Computed values

product complex of the gas-phase ligand exchange Co(Me-amd)2 + AlH3 → CoH(Me-amd) + AlH2(Me-amd), quartet; Me-amd: N,N'-dimethylacetamidinate | ωB97X-D3(BJ) | Mayer bond order (MBO) of the additional N–Al bond linking the reactants: 0.78 | net charge of the first reactant fragment from Hirshfeld population analysis: 0.11 e | Nα − Nβ on the first reactant fragment: 2.83